Calculated properties

Formula	Symmetry	System	Method	Result
GeSi5C5Sn	P3m1	neutral Si vacancy (site 2 of 5), 36-atom cell, from the pure elements	PET-OMAD-S (machine-learned potential)	defect formation energy 6.72 eV
sodium bismuth titanate	R3, No. 146	-	GGA-PBEsol	conduction-band effective mass 1.55 m_e
ordered W0.5Mo0.5N(110) slab	Pmm2, No. 25	5.0 Å film	GGA-PBEsol	mean distance to the closest neighbouring atom 2.064 Å; distance between the top and bottom atomic planes of the slab 3.824 Å; smallest interatomic separation 2.013 Å
MgCdCo4O8	F-43m, No. 216	-	GGA-PBE	conduction-band effective mass 0.80 m_e